Calculated properties

When Sc4InN5 [C2/m] is calculated with PBEsol, the computed largest spacing between adjacent energy levels near the Fermi level is 0.661 eV and the computed ε(lowest unoccupied) − ε(highest occupied) is 0.661 eV. When the (110) surface of tetragonal PtIr₄ [I4/m, no. 87] (4.3 Å thick layer) is calculated with LDA, the computed energy band gap is 0.00 eV.